Simulation summary

initially bare Cu(111), after adsorbing 1.5 I per nm² (0.66 nm² cell) was studied in r2SCAN+rVV10 (remark: from a provisional projection), where its ICOHP_avg,before of retained Cu–Cu back bonds for surface Cu that ends up bonded to 1 added I equals -0.86 eV and its mean ICOHP per intact Cu–Cu back bond in the modified surface, surface Cu carrying 1 added I equals -0.82 eV.